monoclinic gadolinium oxide, europium-on-gadolinium substitution (site 2 of 3), 1/12 substitution; DFT-PBEsol; total spin moment m_s of the cell: 83 Bohr magnetons; maximum local spin moment: 6.851 Bohr magnetons
Ruddlesden-Popper Ba2SnO4 [I4/mmm], C substituting for O (next to 1 Sn), 25% C; mBJ; total spin moment m_s of the cell: 2 Bohr magnetons; maximum local spin moment: 0.768 Bohr magnetons
Co4Ni2Cu [#156], ruthenium-on-cobalt substitution (site 6 of 8), dopant: Ru, 12.5%; HISS (remark: doubtful); total spin moment m_s of the cell: 17.88 Bohr magnetons
BaLa2FeS5 [I4/mcm], Al substituting for Fe, 1 in 4; DFT-r2SCAN; total spin moment m_s of the cell: 11 Bohr magnetons; maximum local spin moment: 3.253 Bohr magnetons
MgCu2SiS4 [Pmn21], Fe substituting for Mg, 1 in 4; BEEF-vdW; total spin moment m_s of the cell: 4 Bohr magnetons; maximum local spin moment: 3.193 Bohr magnetons
ZnIn2TiO6 [#146], neutral indium vacancy defect (site 2 of 2), calculated in a cell of 40 atoms; DFT-r2SCAN; total spin moment m_s of the cell: 3 Bohr magnetons; maximum local spin moment: 0.596 Bohr magnetons
Ba2CaPd3O6 [#69], antimony-on-palladium substitution (site 2 of 2), 1/6 substitution; LAK; total spin moment m_s of the cell: 1 Bohr magnetons; maximum local spin moment: 0.687 Bohr magnetons
Ba2FeGe2O7 [P-421m], neutral O vacancy (next to 1 Ge), 48-atom cell; DFT-PBEsol; total spin moment m_s of the cell: 16 Bohr magnetons; maximum local spin moment: 3.309 Bohr magnetons
gallium phosphide, copper-on-gallium substitution, 1/27 substitution; r2SCAN+rVV10 (remark: doubtful: the moment doesn't fit the electron count, so bands are partly filled on this k-mesh); total spin moment m_s of the cell: 1.25 Bohr magnetons; maximum local spin moment: 0.230 Bohr magnetons
CuAsO4 [#82], neutral interstitial hydrogen, calculated in a cell of 24 atoms; DFT-r2SCAN; total spin moment m_s of the cell: 1 Bohr magnetons; maximum local spin moment: 0.686 Bohr magnetons
Ba3CaFe2O9 [#164], neutral iron vacancy defect, calculated in a cell of 30 atoms; DD-PBE0 (remark: doubtful: the moment doesn't fit the electron count, so bands are partly filled on this k-mesh); total spin moment m_s of the cell: 1.498 Bohr magnetons; maximum local spin moment: 2.428 Bohr magnetons
Mg2InCr3S8 [#166], copper-on-magnesium substitution, 1/4 substitution; DFT-r2SCAN (remark: not the ground state); total spin moment m_s of the cell: 17 Bohr magnetons; maximum local spin moment: 2.897 Bohr magnetons
FrMnF3 [#221], copper-on-manganese substitution, 1/6 substitution; DFT-r2SCAN; total spin moment m_s of the cell: 4 Bohr magnetons; maximum local spin moment: 4.463 Bohr magnetons
Na2LiRhH6 [Fm-3m], neutral Li vacancy, 40-atom cell; DFT-r2SCAN; total spin moment m_s of the cell: 0.998 Bohr magnetons; maximum local spin moment: 0.066 Bohr magnetons
BaTiNiAs2 [#119], neutral nickel antisite on the titanium site, calculated in a cell of 25 atoms; DFT-HSE06 (remark: doubtful); total spin moment m_s of the cell: 4 Bohr magnetons
MnBi2GeS6 [#146], neutral bismuth vacancy defect (site 1 of 2), calculated in a cell of 30 atoms; DFT-HSE06 (remark: not the ground state; doubtful: the cells may differ in a second way, such as a distortion that only some of them made, so their differences needn't come from the stated change); total spin moment m_s of the cell: 10 Bohr magnetons; maximum local spin moment: 4.395 Bohr magnetons